First-principles data

compound  system  method  remark  log10 of the zero-point-corrected reverse rate per second (at 125 °C)  log10 of the zero-point-corrected reverse rate per second (at 400 °C)
a regular O atom near the interface of amorphous SiO2 on amorphous InGaZnO4  2.2 Å into the amorphous InGaZnO4 from interface 2, total charge +1, reaction: O-H → H on another O, sought towards the channel's middle  HSE06 + transition-state theory with a kT/h prefactor  one path at one site in one model; the products have a lower arrangement; not checked against measurements  8.5  10.5
regular O atom near the interface between a-Al2O3 and the bixbyite-structure In2O3(001) beneath it  0.0 Å into the amorphous Al2O3 from interface 2, total charge +1, reaction: O-H → H on another O, sought towards the channel's middle  HSE06 + transition-state theory with a kT/h prefactor  one path at one site in one model; the products have a lower arrangement; not checked against measurements  2.2  6.8
threefold-coordinated Ge atom bonded to three Si atoms near the interface of strain-relaxed Si0.75Ge0.25(001) with SiO2  0.5 Å into the Si0.75Ge0.25 from interface 2, total charge 0, reaction: Ge• + H2 → Ge-H + H  r2SCAN+rVV10 + transition-state theory with a kT/h prefactor  one path at one site in one model; the released atom ends up bonded, not free; the same calculation in HSE06 missed its lab check  3.2  7.4
regular Hf-O bond near the a-HfO2/a-InGa3Zn2O8 interface  3.0 Å into the amorphous HfO2 from interface 1, total charge 0, reaction: Hf-O + H2O → Hf-OH + H-O  RPBE + transition-state theory with a kT/h prefactor  one path at one site in one model; a route with other bond changes is lower; may include a change elsewhere in the stack; the products have a lower arrangement; not checked against measurements  0.9  6.0
regular Si-O bond near the a-La2O3/a-SiO2 interface  2.7 Å into the amorphous SiO2 from interface 1, total charge 0, reaction: Si-O + H2O → Si-OH + H-O  HISS + transition-state theory with a kT/h prefactor  one path at one site in one model; more than one step, with one saddle converged; not checked against measurements  -10.8  -0.9
host O atom near the interface of a-HfO2 on a-In2O3  2.6 Å into the amorphous In2O3 from interface 2, total charge +1, reaction: O-H → H on another O, sought towards the channel's middle  HSE06 + transition-state theory with a kT/h prefactor  one path at one site in one model; an end point may not be fully relaxed; may include a change elsewhere in the stack; the end differs between HSE06 and r2SCAN; not checked against measurements  5.9  9.0
near-interface O vacancy in SiO2/Si(001)  0.0 Å into the Si from interface 1, total charge 0, reaction: Si-Si + H2 → Si-H + H-Si  r2SCAN + transition-state theory with a kT/h prefactor  one path at one site in one model; the products have a lower arrangement; not checked against measurements  -6.0  1.9
Si2N2O on Si(001)  Si dangling bond (backed by three Si, a centre of the Pb family) near the interface, 0.8 Å into the Si from interface 1, total charge 0, reaction: Si• + H2 → Si-H + H  r2SCAN+rVV10 + transition-state theory with a kT/h prefactor  one path at one site in one model; the released atom ends up bonded, not free; an end point may not be fully relaxed; more than one step, with one saddle converged; the products have a lower arrangement; the same calculation in HSE06 missed its lab check  6.3  9.2